Computed values

We ran GGA-PBE on VWGeSi3 [Amm2] and found that its volume is 13.7 Å³/atom. We ran optB88-vdW on Ga2AlPAs2 [No. 119] ((001) in-plane biaxial strain of +1%) and found that its volume is 23.1 Å³/atom.